tetragonal AuPt3Fe2 (space group P4/mmm) / r²SCAN / saturation magnetisation μ_0M_s: 0.98 T / P(EF): -54 %